Calculated properties

- Si dangling bond (backed by two N and one O) near the interface of SiO2 on Si3N4, 0.7 Å into the amorphous Si3N4 from interface 2, total charge 0, reaction: Si-H → bare Si + H on a nearby anion: HISS + transition-state theory with a kT/h prefactor (remark: one path at one site in one model; more than one step, with one saddle converged; not checked against measurements) log₁₀ of the forward reaction rate (s⁻¹) including zero-point energy at 125 °C -21.1, log₁₀ of the forward reaction rate (s⁻¹) including zero-point energy at 400 °C -6.9, log10(k_reverse [s⁻¹]) at 125 °C, incl. ZPE -10.1, log10(k_reverse [s⁻¹]) at 400 °C, incl. ZPE -0.5